Calculated properties

[r²SCAN] Fe2Ir5Ni2, slab model of the (001) surface, ~11 Å thick, indexed on the ordered crystal's axes (remark: not the ground state): work function φ = 5.11 eV
[OFR2] HfSnO4 (Cmmm), neutral O interstitial, 48-atom cell: calculated largest gap near EF = 2.654 eV, calculated occupied-unoccupied gap = 2.654 eV